Calculated properties

* hexagonal ordered W<sub>0.5</sub>Mo<sub>0.5</sub>Se<sub>2</sub> [P-6m2, No. 187], neutral point defect W<sub>Mo</sub>, 24-atom cell, chemical potentials of the pure elements: LDA (remark: doubtful: it includes the strain energy of another functional's geometry) E<sub>f</sub> 0.4 eV
* ordered In<sub>0.5</sub>Ga<sub>0.5</sub>Se, point defect Zn<sub>In</sub> in a sheet, 1 out of 8: PBEsol+D3 (remark: doubtful) work function Φ 5.2 eV